amorphous C0.7H0.3 (2.146 g/cc) / r²SCAN+rVV10 (remark: a learned potential made the glass) / Cahill-Pohl lower limit to the thermal conductivity at room temperature 1.9 W/mK / Cahill–Pohl κ_min(T → ∞) 3.7 W/mK / longitudinal wave velocity 11.1 km s⁻¹ / transverse sound velocity v_t 6.27 km s⁻¹